GaInZnTe4 (space group I-4) by LDA (remark: doubtful: it includes the strain energy of another functional's geometry) => mixing enthalpy with respect to I-4 ZnIn2Te4 and I-4 ZnGa2Te4 1.396 meV/atom